Computed values

4H-SiC(0001) slab whose top-layer Si atoms are each capped with a single H, etch step (*C)3Si• + CHF3(g) → (*C)3SiF + CHF2(g) (the dangling bond taking F from CHF3), 0.98 nm² surface cell | RPBE//r2SCAN+rVV10 (remark: not checked against measurements; on the hexagonally stacked one of this polytype's two terraces) | energy change on adsorption of the intact reactant (negative if bound): 0.07 eV | E(separated products) − E(separated reactants): -0.96 eV | reaction energy from separated reactants to adsorbed products: -0.88 eV | desorption energy E_des of the volatile product: -0.08 eV
regular Si-O bond adjacent to the HfO2/Si(001) interface, 0.4 Å into the Si from interface 1, the upper (001) face of Si against HfO2, total charge 0, reaction: Si-O + H2 → Si-H + H-O | r2SCAN + transition-state theory with a kT/h prefactor (remark: one path at one site in one model; not checked against measurements) | common logarithm of the forward rate coefficient in s⁻¹, with zero-point correction, at 125 °C: -14.5 | common logarithm of the forward rate coefficient in s⁻¹, with zero-point correction, at 400 °C: -3.1
substitutional Al on the S site in freestanding 1T-HfS2 monolayer | rev-vdW-DF2 (remark: depends on the cell's size; a lower bound, as the guest's own compounds aren't counted; not checked against measurements) | formation energy of the neutral defect under Hf-rich conditions, with μ_Al referenced to fcc Al: 1.83 eV | formation energy of the neutral defect under S-rich conditions, with μ_Al referenced to fcc Al: 4.18 eV
Ni2Al3 in P-3m1, randomly placed Cl atoms on Ni sites, 6.0 per 100 lattice sites, or 15% of the Ni sites, atoms at rest, averaged over directions | LDA + Kubo-Greenwood on PBEsol geometries (remark: the lattice partly rebuilt itself on relaxing) | residual electrical resistivity: 151 μΩ·cm | ratio of residual resistivity ρ0 to defect content: 25 μΩ cm per % of sites
the gas-phase dissociative electron attachment e⁻ + SbCl3(py) → SbCl2(py)⁻ (as loosely held pieces) + Cl, py: pyridine | PBE0-D3(BJ)//ωB97X-D3(BJ) (remark: not checked against measurements) | 0 K thermochemical threshold energy: 1.67 eV
InGaZnO4 (R3m) with S on 1.56% of the O sites (7.7×10²⁰ cm⁻³), crystal with Ga and Zn in separate layers, periodic array of neutral dopants, site beside 1 Ga and 3 Zn, at the undoped r2SCAN lattice, a competing form, moved to the site beside 1 Zn and 3 In, site symmetry 3m | DFT (r2SCAN) (remark: not checked against measurements) | excess energy over the preferred structure with the dopant on a site of 3m symmetry: 0.23 eV | mean radius R1 of the first coordination shell of S: 2.381 Å | minimum nearest-neighbor bond length d_min of S: 2.181 Å | maximum nearest-neighbour distance of S: 2.448 Å | S off-centering distance: 0.22 Å
reaction Ti(CH3)Cl3(g) + 2 SiH3N(CH3)2(g) → TiSi2(s) + 2 CH3NCH2(g) + 2 H2(g) + CH4(g) + 3 HCl(g) | ωB97M-V with measured sublimation enthalpies and rev-vdW-DF2's formation energy of the solid (remark: this method missed its lab check) | ΔH(298 K) of reaction: 2.95 eV
α-Al2O3 in R-3c, Ga on Al's site next to Mg on Al's site, charge +1, spin 1, about C1 symmetry, nucleus: Ga with 6 O at 1.90 to 2.06 Å, part of the defect, 4.86 Å from the atom with the most spin | hybrid DFT (HSE06) (remark: the isotropic part lacks core polarization) | gallium-69 hyperfine parameter along the principal axis of weakest coupling: -6.21 MHz | ⁶⁹Ga A-tensor eigenvalue of intermediate magnitude: -7.72 MHz | ⁶⁹Ga principal hyperfine coupling constant (largest in magnitude): -7.92 MHz
SiO2(101) (α-cristobalite) with a surface hydroxyl density of 4.9 nm⁻² in the form of single silanols, etch step (*O)3SiF + HF(g) + NH3(g) → (*O)2SiF2 + *OH + NH3(g) (HF breaking the Si-O back bond, with NH3 as the proton's relay), 1.63 nm² surface cell | HSE06-D3(BJ)//r2SCAN+rVV10 (remark: not checked against measurements) | E_rxn, isolated reactants to isolated products: 0.19 eV | ΔE_rxn (separated reactants → separated products, most favourable site found): -0.32 eV | reaction energy from the separated reactants to the adsorbed products, before desorption: -0.43 eV
breaking of the Si–O bond of Si(OH)2–O by HF accompanied by HCl in aqueous solution, in the Si(OH)2O(SiH2O) ring representing strained SiO2, extra explicit H2O: 3, etchant: 1 mol/L, preassociated, mechanism: associative | DLPNO-CCSD(T)/CBS//B3LYP-D4 plus ωB97M-V/SMD solvation (remark: this method missed its lab check) | Gibbs free energy barrier at 25 °C (largest rise from the reactants or any preceding minimum): 29.9 kJ mol⁻¹ | log10 k (Eyring, per bond, k in s⁻¹, 25 °C, 1 M preassociated etchant): 7.6
amorphous In-Ga-O with In:Ga = 1:5, O atom (bonded to 2 Ga at 1.79 to 1.80 Å), non-defective cell, melt-quench realization 3 | r2SCAN with semicore states (remark: such values missed their lab check; a learned potential made the glass) | ¹⁷O C_Q: -6.98 MHz
In atom inserted into amorphous Ta36Si14N50, starting positions at the largest voids, after relaxation, mean over sites | DFT (r2SCAN) (remark: this method missed its lab check; a learned potential made the glass; other atoms move most in some hops; the glass settled further at some sites; an estimate, as the glass settled further at some sites; single hops understate the barrier to diffusion) | saddle-point energy of the lowest-barrier hop relative to bulk In: 3.59 eV
germanium vacancy near the interface of SiO2 with the (001) surface of relaxed Si0.25Ge0.75, 4.7 Å into Si0.25Ge0.75 from interface no. 2, site having 3 Ge and 1 Si atoms as bonding partners | hybrid DFT (HSE06) (remark: one site in one model; one charge is only metastable; includes a wider rearrangement of the stack; not converged with the cell's size; this method missed its lab check) | ε(-3/-4) − E_VBM, Si0.25Ge0.75: 1.18 eV | CTL (-3/-4) depth below the Si0.25Ge0.75 CBM: -0.35 eV | -3/-4 trap level above the valence band edge of amorphous SiO2: 5.55 eV | trap depth below the conduction band of amorphous SiO2, -3/-4 transition: 1.92 eV
anatase titania in I41/amd, copper atom occupying a titanium lattice site, M_tot = 3 μ_B at q = 0, M_tot = 2 μ_B at q = -1 | DD-r2SCAN + one-dimensional multiphonon theory with HSE06 coupling (remark: the same atoms are lower as another defect; the host also self-traps holes; from an extrapolated curve; near or past the s-wave limit, so it only shows fast capture; such values missed their lab check badly, and real capture can be far faster) | direct MPE hole capture cross section at 300 K (initial charge -1): 3.2e-14 cm²
elementary reaction Mo(C6H6)2(ads) → Mo(cyclo[CCHCHCHCHCH])(C6H6)(ads) + H(ads) on Mo(321) bearing 6.6 pre-adsorbed CO per nm², surface cell area 1.67 nm² | harmonic transition-state theory on r2SCAN+rVV10//rev-vdW-DF2 (remark: the same calculation in rev-vdW-DF2 missed its lab check on clean surfaces' barriers; may be too fast, as any rise to the separated fragments isn't counted) | log10(sr) at 300 °C, with sr the reactive sticking coefficient without blocking by the layer: 0.0
amorphous InGaZnO4 with no surface termination, one impact of a neutral 35 eV Ar atom, 0° incidence, aimed 0.1 Å from the midpoint of the widest opening between the uppermost atoms, line of flight 1.13 Å from an O atom lying 1.8 Å beneath the top and 1.83 Å from a Zn atom lying 2.4 Å beneath the top, T_slab = 0 K | RPBE molecular dynamics (remark: not checked against measurements; one trajectory, not a mean; a learned potential made the glass) | number of unrestored bonds in the slab between the remaining atoms, after relaxing: 11 | number of bonds formed in the slab between the remaining atoms after relaxation: 10
zinc-blende ZnS in F-43m, interstitial Cu | DFT (r2SCAN) | copper Bader net charge at a total defect charge of +1: 0.49 e | copper Bader net charge at a total defect charge of -1: 0.45 e
a-HfO2 terminated by OH at an areal density of 6.7 nm⁻², band of the symmetric Si-C stretch of CH3 bonded to Si (one mode per cell) at the reacting site after the step O-H* + SiMe3(NMe2) → O-SiMe3* + HNMe2, cell area 1.2 nm² | r2SCAN+rVV10 (remark: not checked against measurements; one small patch, and a learned potential made the glass; the product may have lower forms) | out-of-plane IR intensity per cell: 0.7 km/mol
clean m-ZrO2(-111), reaction Zr(NMe2)4 → Zr(NMe2)3* + NMe2* (dissociative adsorption), 1.33 nm² supercell | r2SCAN+rVV10 (remark: this method missed its lab check on barriers; a higher saddle may lie on the way; a lower path may exist; other bonds change too; the saddle covers only a later part of the step) | intrinsic activation energy (adsorbed state to transition state): 1.03 eV | TS energy relative to isolated reactants: -2.66 eV
Rh (metallic rhodium) in Fm-3m, Cl randomly substituted for Rh, c = 2.9/100 per lattice site | DFT-PBEsol | minimum Cl–Cl nearest-neighbor distance: 2.82 Å | d_min(Cl–Rh): 2.26 Å | minimum Rh–Rh nearest-neighbor distance: 2.57 Å
amorphous In-Ga-O with In:Ga = 2:1, In atom (bonded to 6 O; 3.64 Å from the defect) at interstitial H (charge -1; as H on metal; nearest metals In at 2.0 Å, In at 2.0 Å, Ga at 3.0 Å, Ga at 3.2 Å and In at 3.5 Å) | HSE06 on r2SCAN geometries (remark: such values missed their lab check, which had only other elements; a learned potential made the glass; usually not the lowest form at this charge; includes a lasting rearrangement of the glass) | quadrupole coupling constant C_Q of ¹¹⁵In: 97 MHz
clean NiSi(010) (Pnma setting, b the shortest axis), I atom (bonded to Si of the surface) of reacted TiI4 (split into I2Ti (on Ni and Si), I (on Si) and I (on Ni)), adsorption density 0.89 nm⁻² | RPBE ΔSCF on r2SCAN+rVV10 geometries (remark: its lab check passed, but had no case like this; the thin slab distorts; the surface is metastable, as it has a lower form; other products may be lower) | I 3d5/2 binding energy (referenced to the Fermi level, calibrated to one measured line): 619.27 eV
rock salt Zn0.67Mg0.33O with S on 4.17% of the anion sites, fully relaxed, single Zn32Mg16O46S2 SQS | HSE06 on r2SCAN+rVV10 geometries (remark: not checked against measurements) | valence-band-edge shift from the wurtzite phase, referenced to the anions: 0.41 eV | ΔEc relative to wurtzite (anion-aligned): 0.56 eV
polar Pca2₁ HfO2 with cation-site fractions of 6.25% Y and 6.25% Nb, (001) film, -2% biaxial strain, Hf28Y2Nb2O64 SQS cell, homogeneous polarization switching via the tetragonal phase | r2SCAN+rVV10 | average relative displacement of anions and cations on polarization reversal: 0.599 Å | effective charge of an anion over its travel: -2.03 e
TaSi2 (tantalum disilicide) in P6222, interstitial sulfur atom, stablest site, S sits on Si site and the ousted Si moves off-lattice, S surrounded by 3 Si and 4 Ta atoms, host Si shifted off lattice sites | DFT (r2SCAN) | S LVM energy (lowest of 3 modes, fixed host): 35 meV | second-lowest of the three local vibrational mode energies of S (host atoms fixed): 37 meV | highest of the three localised-mode energies of sulfur (frozen host): 49 meV
Mg5 cluster adsorbed on clean TiN(100), most stable flat-lying geometry | r2SCAN+rVV10 (remark: the flat form may be barely stable, or a saddle) | minimum Mg-Mg interatomic distance in the cluster: 2.95 Å | distance to the nearest surface N atom: 2.14 Å | total Hirshfeld spin moment of the cluster: 0.4 Bohr magnetons | adhesion energy relative to the free cluster frozen in its supported geometry (positive = bound): 6.37 eV
AlN (aluminium nitride), defect pair of a vacancy on the aluminum sublattice and a calcium atom occupying an aluminum lattice site, net spin moment: 1 μB for charge -1, 2 μB for charge -2, metastable defect configuration for charge -2 | hybrid DFT (HSE06) (remark: a lower electronic state was found; the pair isn't bound at some charges; such barriers missed their lab check, and real ones can be far lower) | Marcus activation energy for electron capture by the defect in charge state -1: 0.01 eV | Marcus hole-capture barrier, q = -2: 1.78 eV
amorphous In-Zn-O with In:Zn = 5:1, In atom (bonded to 6 O; 3.26 Å from the defect) at interstitial H (charge -1; as a hydroxyl; nearest metals Zn at 2.5 Å, In at 2.7 Å, In at 2.9 Å, In at 2.9 Å and In at 3.1 Å) | HSE06 on r2SCAN geometries (remark: such values missed their lab check, which had only other elements; a learned potential made the glass; it may ionize in a larger cell; metals trap two of the electrons, and in HSE06 such forms are almost never as stable as charge +1; includes a lasting rearrangement of the glass) | quadrupole coupling constant C_Q of ¹¹⁵In: -225 MHz
excess oxygen atom in a-Ta50C25N25, averaged over cells, tunneling neglected | r2SCAN + harmonic transition-state theory (remark: not checked against measurements; a saddle's energy may be too low, if the glass itself settled; a most stable site has a host atom moved to another place, and a lower one may have been missed; mostly host atoms move at a saddle, so the prefactor is poor; for H in metallic glasses such barriers are mostly above the measured ones; a learned potential made the glass; may be off by several orders of magnitude) | log₁₀ D (D in m²/s) at 25 °C: -50.3 | log₁₀ D (D in m²/s) at 100 °C: -41.5 | log₁₀ D (D in m²/s) at 400 °C: -25.9
cation–anion co-doped tetragonal HfO2 (P42/nmc) with La on 3.12% of cation sites and H on 1.56% of anion sites, fully relaxed, single Hf31LaO63H SQS | hybrid DFT (HSE06) (remark: not checked against measurements; the tetragonal cell is distorted, and is tetragonal only on average) | shortest edge length of the pseudo-cubic unit cell: 5.081 Å | second-longest pseudocubic lattice parameter: 5.090 Å | longest edge of the pseudocubic cell: 5.213 Å
hydroxylated (010) surface of β-Ga2O3 with OH densities of 5.8 nm⁻² (terminal) and 5.8 nm⁻² (bridging), O atom (in HO2; bonded to H and O) of the adsorbed product of the step OH* + H2O2 → OOH* + H2O, adsorption density 0.73 nm⁻² | r2SCAN ΔSCF on r2SCAN+rVV10 geometries (remark: its lab check passed, but had no case like this; the product may have lower forms) | O 1s CLS in the initial-state approximation, relative to the substrate peak: 1.83 eV
amorphous In-Ga-Zn oxide (In:Ga:Zn = 1:1:2), O atom (neighbours Zn at 1.87 Å (which has 3 O), Zn at 1.94 Å (4 O), Zn at 1.94 Å (5 O); 3.26 Å from the defect) at an O vacancy holding one H (charge -1; as H on metal; the missing O was bonded to 2 In and 2 Zn; nearest metals Zn at 1.7 Å, Zn at 2.0 Å, In at 2.1 Å, In at 2.1 Å and In at 3.1 Å) | LAK on r2SCAN geometries (remark: such values missed their lab check; a learned potential made the glass; it may ionize in a larger cell; metals trap two of the electrons, and in HSE06 such forms are almost never as stable as charge +1) | ¹⁷O C_Q: 3.80 MHz | quadrupolar asymmetry parameter ηQ: 0.29